Computed values

compound & symmetry & theory & result \\
\hline
rhombohedral Tm2 Zn17 & R$\bar{3}$m & r2SCAN & reflectance at 450 nm 67 %; reflectance at 550 nm 59 %; reflectance at 633 nm 60 %; reflectance at 650 nm 61 % \\
Sr2Fe3Sb(PO4)6 & R3 & r2SCAN+U & ΔE$_f$ -2.5 eV atom⁻¹ \\
Ca3Co2O6 & C2/c & r2SCAN+U & avg. Bader vol. (Ca) 11.1 Å³; avg. Bader vol. (Co) 7.9 Å³; avg. Bader vol. (O) 12.3 Å³ \\
In2AlVO6 & R3 & r2SCAN+U & effective mass of electrons 0.54 m₀ \\
orthorhombic Al4 Ca1 Pt2 & Pnma & r2SCAN & ħω_p 4.21 eV; Fermi-surface rms average of v$_F$ 5.89 ×10⁵ m/s; product of electrical resistivity ρ and carrier mean free path λ 17.3 ×10⁻¹⁶ Ω m²; min. plasma freq. 2.14 eV; maximum Drude plasma frequency 6.12 eV; best-axis ρλ 8.81 ×10⁻¹⁶ Ω m² \\
cubic Eu1 K1 Pd4 & F$\bar{4}$3m & r2SCAN & principal EFG component V$_{zz}$ at the K site 0.00 ×10²¹ V/m²; principal EFG component V$_{zz}$ at the Eu site 0.00 ×10²¹ V/m²; principal EFG component V$_{zz}$ at the Pd site -10.2 ×10²¹ V/m²; η$_Q$(Pd) 0.00; magnitude of the Pd quadrupole coupling constant 163 MHz; frequency of the uppermost Pd NQR line 49.0 MHz \\
La2RuRh3 & P63/mmc & r2SCAN & ħω_p 3.16 eV; Fermi-surface rms average of v$_F$ 3.97 ×10⁵ m/s; product of electrical resistivity ρ and carrier mean free path λ 21.0 ×10⁻¹⁶ Ω m²; min. plasma freq. 2.01 eV; maximum Drude plasma frequency 4.68 eV; best-axis ρλ 10.7 ×10⁻¹⁶ Ω m² \\
trigonal silver aluminum selenide & P3m1 & r2SCAN & nearest-neighbour Al–Se distance 2.52 Å; nearest-neighbour Ag–Se distance 2.54 Å \\
tetragonal Pt12 Rh3 Zn1 & P4/mmm & r2SCAN & net spin moment with SOC 2.94 μB per formula unit \\
rhombohedral sodium bismuth sulfide & R$\bar{3}$m & r2SCAN shifted to the HSE06 gap & refractive index n (λ → ∞) 2.87; high-frequency relative permittivity 8.22; 589 nm refractive index 3.22; birefringence in the long-wavelength limit 0.225; Δn at 589 nm 0.326; photon energy hν at the 1 per micron onset of direct absorption 2.56 eV \\
monoclinic Hf1 P4 Pd4 Zr2 & Pm & r2SCAN & atomic volume 17 Å3/atom \\
tetragonal C4 Gd1 Mo4 & I4/m & r2SCAN & magnetic moment per atom 0.0 Bohr magnetons per atom \\
monoclinic Au4 Hf1 Pd2 & C2/m & r2SCAN & ratio of absorption cross-section to particle volume for a small sphere suspended in water at wavelengths of 400 to 700 nm 13 μm²/μm³; ratio of absorption cross-section to particle volume for a small sphere suspended in water at wavelengths of 700 to 1350 nm 4.1 μm²/μm³ \\
monoclinic O7 Tl2 U2 & C2/m & r2SCAN shifted to the HSE06 gap with spin–orbit coupling & refractive index at 589 nm for light polarized along b 2.08; index of refraction at 589 nm for light polarized 50° from the c-axis 2.23; refractive index n at 29° from [100] (λ = 589 nm) 2.25 \\
Ag2Mg3(AsO4)3 & C2/c & r2SCAN shifted to the HSE06 gap & computed onset energy in excess of the band gap E$_g$ 0.13 eV; photon energy hν at the 10 per micron onset of direct absorption 3.20 eV; optical absorption coefficient for vertical transitions at a wavelength of 589 nm 0.00 per μm; ideal PCE at 0.5 μm absorber thickness (direct transitions only) 7.5 % \\
Rh2IrZn9 & P-1 & r2SCAN & mean Bader effective charge Q$_B$ of Rh -0.66 e; mean Bader effective charge Q$_B$ of Ir -1.13 e; mean Bader effective charge Q$_B$ of Zn 0.27 e \\